DFT results

We ran GGA-PBEsol on Li2CsP (R-3m) and found that its hole mass (harmonic mean over directions) is 0.446 m_e, its shear modulus (Hill average) is 14.77 GPa, its Young's modulus (Hill average) is 36.36 GPa, its elastic constant C11 is 71.55 GPa and its elastic constant C12 is 11.18 GPa. When Ba2ZrTiN4 (I-4) is calculated with r²SCAN, the hole mass (harmonic mean over directions) is 0.804 m_e. We ran r²SCAN on RaBa5As3I3 (Cm) (remark: doubtful) and found that its hole mass (harmonic mean over directions) is 1.566 m_e. When AuYCa2O6 (Fm-3m) is calculated with HSE (remark: doubtful), the hole mass (harmonic mean over directions) is 2.245 m_e. We ran r²SCAN on Lu2Ge2O7 (C2/m) (remark: doubtful) and found that its hole mass (harmonic mean over directions) is 2.749 m_e. When AlCs2H5 (P4/mmm) is calculated with GGA-PBEsol (remark: doubtful), the hole mass (harmonic mean over directions) is 0.867 m_e. We ran DFT-LDA on MnSbO2I (P21/m) (remark: not the ground state) and found that its hole mass (harmonic mean over directions) is 1.506 m_e and its largest spin moment on one atom is 4.709 μB. When ZnPb2I6 (P-31m) is calculated with rVV10, the hole mass (harmonic mean over directions) is 0.575 m_e, the shear modulus (Hill average) is 6.74 GPa, the Young's modulus (Hill average) is 17.88 GPa, the elastic constant C11 is 33.60 GPa and the elastic constant C12 is 12.92 GPa. When ordered Ge0.5Sn0.5S1.5Se0.5 (Pm) is calculated with rVV10 (remark: doubtful: the gap is so narrow that the bands may be inverted), the hole mass (harmonic mean over directions) is 0.601 m_e. We ran N12 on Cd4SSe2Te (I-42m) and found that its hole mass (harmonic mean over directions) is 0.203 m_e. When LiAuK2S2 (C2/m) is calculated with EV93, the hole mass (harmonic mean over directions) is 1.739 m_e. When Cs2Rb2AuI2Cl (P2/m) is calculated with r²SCAN (remark: doubtful: two programs disagree under PBEsol), the hole mass (harmonic mean over directions) is 1.581 m_e. We ran AM05 on RhZnInO4 (Imma) and found that its hole mass (harmonic mean over directions) is 1.981 m_e. When AlGaInN3 (P3m1) is calculated with SCAN+rVV10 (remark: doubtful), the hole mass (harmonic mean over directions) is 0.444 m_e. We ran GGA-PBEsol on MgAs2 (I4122) and found that its hole mass (harmonic mean over directions) is 0.243 m_e, its shear modulus (Hill average) is 16.30 GPa, its Young's modulus (Hill average) is 43.21 GPa, its elastic constant C11 is 46.33 GPa and its elastic constant C12 is 37.25 GPa. When ZrSi3C4 (P-4m2) is calculated with GFN1-xTB (tight binding) (remark: doubtful), the hole mass (harmonic mean over directions) is 1.485 m_e.